{"compound": "substrate-free HfO2 film with a thickness of 5 cation layers, cut parallel to the (111) plane of the polar Pca21 crystal", "system": "polar axis c, with 1 H2O taken up on each face per 45 Å² cell", "method": "r²SCAN+rVV10", "remark": "not checked against measurements", "average bond distance in metal layer 1 counting from the positively polarised surface [Å]": 2.106, "average bond distance in metal layer 2 counting from the positively polarised surface [Å]": 2.123, "average bond distance in metal layer 3 counting from the positively polarised surface [Å]": 2.121, "average bond distance in metal layer 4 counting from the positively polarised surface [Å]": 2.121, "average bond distance in metal layer 5 counting from the positively polarised surface [Å]": 2.112}
{"compound": "substrate-free ZrO2 film with a thickness of 8 cation layers, cut parallel to the (110) plane of the polar Pca21 crystal", "system": "polar axis c, with 4 H2O taken up on each face per 37 Å² cell", "method": "r²SCAN+rVV10", "remark": "not checked against measurements", "average bond length in cation layer 1 from the surface (averaged over both surfaces) [Å]": 2.144, "average bond length in cation layer 2 from the surface (averaged over both surfaces) [Å]": 2.136, "average bond length in cation layer 3 from the surface (averaged over both surfaces) [Å]": 2.147, "average bond length in cation layer 4 from the surface (averaged over both surfaces) [Å]": 2.145}
{"compound": "substrate-free Hf0.5Zr0.5O2 film with a thickness of 6 cation layers, cut parallel to the (100) plane of the polar Pca21 crystal", "system": "polar axis c, Hf and Zr in alternate planes, with 1 NH3 taken up on each face per 26 Å² cell", "method": "r²SCAN+rVV10", "remark": "not checked against measurements", "average bond distance in metal layer 1 counting from the positively polarised surface [Å]": 2.127, "average bond distance in metal layer 2 counting from the positively polarised surface [Å]": 2.133, "average bond distance in metal layer 3 counting from the positively polarised surface [Å]": 2.137, "average bond distance in metal layer 4 counting from the positively polarised surface [Å]": 2.137, "average bond distance in metal layer 5 counting from the positively polarised surface [Å]": 2.132, "average bond distance in metal layer 6 counting from the positively polarised surface [Å]": 2.124}
{"compound": "unsupported slab model of β-Ga2O3(010) built from 10 cation layers of the C2/m crystal", "system": "indexed on a 12.2 × 3.0 × 5.8 Å cell, with 2 H2O taken up on each face per 69 Å² cell", "method": "r²SCAN+rVV10", "remark": "not checked against measurements", "average bond length in cation layer 1 from the surface (averaged over both surfaces) [Å]": 1.880, "average bond length in cation layer 2 from the surface (averaged over both surfaces) [Å]": 1.894, "average bond length in cation layer 3 from the surface (averaged over both surfaces) [Å]": 1.931, "average bond length in cation layer 4 from the surface (averaged over both surfaces) [Å]": 1.928, "average bond length in cation layer 5 from the surface (averaged over both surfaces) [Å]": 1.929}
{"compound": "a free-standing (100) film of 6 cation layers cut from rutile (P42/mnm) TiO2", "system": "bare", "method": "r²SCAN+rVV10", "remark": "not checked against measurements", "average bond length in cation layer 1 from the surface (averaged over both surfaces) [Å]": 1.882, "average bond length in cation layer 2 from the surface (averaged over both surfaces) [Å]": 1.938, "average bond length in cation layer 3 from the surface (averaged over both surfaces) [Å]": 1.948}
{"compound": "a free-standing (100) film of 5 cation layers cut from θ (C2/m) Al2O3", "system": "indexed on a 11.8 × 2.9 × 5.6 Å cell, bare", "method": "r²SCAN+rVV10", "remark": "not checked against measurements", "⟨d_bond⟩ in cation layer 1 from the higher-E_vac face [Å]": 1.830, "⟨d_bond⟩ in cation layer 2 from the higher-E_vac face [Å]": 1.847, "⟨d_bond⟩ in cation layer 3 from the higher-E_vac face [Å]": 1.852, "⟨d_bond⟩ in cation layer 4 from the higher-E_vac face [Å]": 1.848, "⟨d_bond⟩ in cation layer 5 from the higher-E_vac face [Å]": 1.839}
{"compound": "free-standing SnO2 in the rutile structure (P42/mnm, (001) slab, thickness = 10 cation layers)", "system": "bare", "method": "r²SCAN+rVV10", "remark": "not checked against measurements", "average bond length in cation layer 1 from the surface (averaged over both surfaces) [Å]": 1.976, "average bond length in cation layer 2 from the surface (averaged over both surfaces) [Å]": 2.087, "average bond length in cation layer 3 from the surface (averaged over both surfaces) [Å]": 2.059, "average bond length in cation layer 4 from the surface (averaged over both surfaces) [Å]": 2.065, "average bond length in cation layer 5 from the surface (averaged over both surfaces) [Å]": 2.060}
{"compound": "a free-standing (110) film of 10 cation layers cut from rock salt (Fm-3m) GaN", "system": "bare", "method": "r²SCAN+rVV10", "remark": "not checked against measurements; it may have no barrier to the lower form; only metastable", "average bond length in cation layer 1 from the surface (averaged over both surfaces) [Å]": 2.055, "average bond length in cation layer 2 from the surface (averaged over both surfaces) [Å]": 2.069, "average bond length in cation layer 3 from the surface (averaged over both surfaces) [Å]": 2.112, "average bond length in cation layer 4 from the surface (averaged over both surfaces) [Å]": 2.103, "average bond length in cation layer 5 from the surface (averaged over both surfaces) [Å]": 2.108}
{"compound": "a free-standing (101) film of 6 cation layers cut from rutile (P42/mnm) GeO2", "system": "2×1 cell, with 1 H2O taken up on each face per 46 Å² cell", "method": "r²SCAN+rVV10", "remark": "not checked against measurements", "average bond length in cation layer 1 from the surface (averaged over both surfaces) [Å]": 1.857, "average bond length in cation layer 2 from the surface (averaged over both surfaces) [Å]": 1.887, "average bond length in cation layer 3 from the surface (averaged over both surfaces) [Å]": 1.888}